Computed values

r²SCAN+rVV10 run on non-crystalline InGaZnO₄ carrying 6.9 OH per nm² of surface, surface Ga atom (bonded to 4 O, and to N of the adsorbate; 0.9 Å below the adsorbate-free surface's top heavy atom) beside intact adsorbed SiH(NMe2)3, coverage 0.86 per nm² (remark: one small patch, and a learned potential made the glass; the surface is metastable, as it has a lower form; at best metastable, as a reacted form is lower) finished: shortest bond length Ga-O = 1.85 Å, longest bond length Ga-O = 1.97 Å, bond length Ga-N (to the adsorbate) = 2.04 Å
LAK on r²SCAN geometries run on amorphous oxide with a metal composition of In:Ga:Zn = 2:1:2, O atom (bonded to 3 In and 1 Ga; 2.83 Å from the defect) at an O vacancy holding one H (charge -1; as H on metal; the missing O was bonded to 2 In, 1 Ga and 1 Zn; nearest metals Zn at 1.9 Å, In at 2.0 Å, In at 2.5 Å, Ga at 2.6 Å and Zn at 3.2 Å) (remark: such values missed their lab check; a learned potential made the glass; metals trap two of the electrons, and in HSE06 such forms are almost never as stable as charge +1) finished: quadrupole coupling C_Q of ¹⁷O = -1.29 MHz
ωB97M-V//ωB97X-D3(BJ) run on TiCl₃⁺ + NH₂⁻ channel in the electron-impact ion-pair dissociation of gas-phase TiCl₃(NH₂) (remark: not checked against measurements) finished: thermochemical threshold energy at 0 K = 11.71 eV
ωB97M-V//PBE0-D3(BJ) run on the gas-phase reaction Ti(OtBu)4 → Ti(OtBu)3 + OtBu (remark: not checked against measurements) finished: bond dissociation enthalpy at 298 K = 399.0 kJ/mol, Gibbs energy of reaction at 298 K and 1 bar = 328 kJ/mol, Gibbs energy of reaction at 500 K and 1 bar = 278 kJ/mol, Gibbs energy of reaction at 700 K and 1 bar = 227 kJ/mol
HSE06-D3(BJ)//r²SCAN+rVV10 run on MnCl₂(101̄4), reaction Mn(CO)* + CO(g) → Mn(CO)2* at a top Mn atom (originally bonded to 5 Cl), 1.58 nm² cell (remark: not checked against measurements; a state may be metastable) finished: reaction energy of the ligand's uptake = 0.35 eV
PBE0-D3(BJ)/SMD//B3LYP-D4 with no outer waters run on aqueous conversion of [RuO2F2(H2O)] (trigonal bipyramidal, triplet) to [RuOF2(OH)2] (trigonal bipyramidal, singlet), balanced by liquid water (remark: not checked against measurements) finished: standard Gibbs energy change at 25 °C = 16.3 kJ/mol
rev-vdW-DF2 run on Al4 cluster adsorbed on the clean (1̄11) surface of monoclinic HfO₂, lowest form found, unreacted with the surface (remark: the same calculation in r2SCAN+rVV10 missed its lab check; rests on an intact structure that is metastable against reacting with the surface) finished: binding energy per atom against isolated adatoms (positive if bound) = 0.44 eV, energy to detach one atom as an isolated adatom = 0.89 eV
r²SCAN run on vacancy-compensated Be-doped Pca2₁ HfO₂, Be on 3.12% of cation sites and vacancies on 1.56% of O sites, stress-free, one quasi-random Hf31BeO63 cell, single domain, axis 1 the long one and 3 along the polarization as counted from fluorite (remark: not checked against measurements) finished: elastic constant C44 = 91 GPa, elastic constant C55 = 82 GPa, elastic constant C66 = 124 GPa